| formula | symmetry | case | theory | result |
|---|---|---|---|---|
| NiAs-type SnPt (10$\bar{1}$0) | P6$_3$/mmc, #194 | 10.7 Å thick film | DFT (PBEsol) | density of states within about 0.2 eV of the Fermi energy 0.423 states/eV per atom |
| rocksalt ZrN (110) | - | 8.1 Å thick film | rev-vdW-DF2 | density of states within about 0.2 eV of the Fermi energy 0.550 states/eV per atom |
| TaGeC$_2$ (10$\bar{1}$0) | P6$_3$mc, #186 | 5.6 Å thick film | DFT (PBE) | density of states within about 0.2 eV of the Fermi energy 0.243 states/eV per atom |
| Heusler Ni2MnSn | Fm-3m | (110) surface, 4.3 Å film | DFT (PBE) | density of states within about 0.2 eV of the Fermi energy 0.804 states/eV per atom; spin polarisation near the Fermi level -16.74 %; largest local magnetic moment (spin contribution) 3.678 Bohr magnetons |
| ordered Ta$_{0.5}$Nb$_{0.5}$N (100) | Imm2, #44 | 7.3 Å thick film | r2SCAN meta-GGA | density of states within about 0.2 eV of the Fermi energy 0.446 states/eV per atom |
| Co$_2$CSe (100) | Pmn2$_1$, #31 | 8.3 Å thick film | DFT (PBE) | density of states within about 0.2 eV of the Fermi energy 0.523 states/eV per atom |
| Ru$_2$WTi (110) | P4/mmm, #123 | 8.4 Å thick film | DFT (PBE) | density of states within about 0.2 eV of the Fermi energy 0.918 states/eV per atom |
| TaZr$_4$C$_5$ (110) | I4/mmm, #139 | 9.2 Å thick film | DFT (PBE) | density of states within about 0.2 eV of the Fermi energy 0.199 states/eV per atom |